Computed values

Formula & Symmetry & Case & Theory & Remark & Result \\
\hline
wurtzite ZnO & P63mc & H on O's site, charge +1 & r2SCAN & rough, as an atom is too loosely held to be harmonic & on-site IFC of H (softest axis) 1.7 eV/Å²; middle eigenvalue of the on-site force-constant matrix of H 2.5 eV/Å²; on-site force constant of H along the stiffest direction 2.5 eV/Å² \\
magnesia & - & H_i center, q = -1 & HSE06 & - & on-site IFC of H (isotropic) 10.7 eV/Å² \\
gallium(III) nitride & - & H_N center, neutral, H relaxed off-center, resembling a vacancy-interstitial pair & PBEsol & from a small supercell, whose images affect the defect strongly & on-site IFC of H (softest axis) 1.8 eV/Å²; middle eigenvalue of the on-site force-constant matrix of H 2.1 eV/Å²; on-site force constant of H along the stiffest direction 11.3 eV/Å² \\
gallium(III) arsenide & - & H_As center, relaxed off-site H configuration, +2 charge state & HSE06 & rough, as an atom is too loosely held to be harmonic & on-site IFC of H (softest axis) 1.0 eV/Å²; middle eigenvalue of the on-site force-constant matrix of H 1.0 eV/Å²; on-site force constant of H along the stiffest direction 10.1 eV/Å² \\
zinc-blende GeSi & F-43m & interstitial H, ordered model, charge -1 & PBEsol & from a small supercell, whose images affect the defect strongly & on-site IFC of H (softest axis) 1.9 eV/Å²; middle eigenvalue of the on-site force-constant matrix of H 1.9 eV/Å²; on-site force constant of H along the stiffest direction 5.9 eV/Å² \\
silicon & - & H_Si center, charge state +1, H relaxed off-center, resembling an interstitial–vacancy pair & r2SCAN & rough, as an atom is too loosely held to be harmonic & on-site IFC of H (softest axis) 1.2 eV/Å²; middle eigenvalue of the on-site force-constant matrix of H 1.2 eV/Å²; on-site force constant of H along the stiffest direction 17.7 eV/Å² \\
c-boron nitride & - & H_i center, q = -1 & HSE06 & - & on-site IFC of H (softest axis) 13.7 eV/Å²; middle eigenvalue of the on-site force-constant matrix of H 13.7 eV/Å²; on-site force constant of H along the stiffest direction 25.7 eV/Å² \\
monoclinic hafnium dioxide & P21/c & H_O center, O_3c site, defect charge -1, off-site relaxation of H & HSE06 & rough, as an atom is too loosely held to be harmonic & on-site IFC of H (softest axis) 1.8 eV/Å²; middle eigenvalue of the on-site force-constant matrix of H 4.4 eV/Å²; on-site force constant of H along the stiffest direction 7.4 eV/Å² \\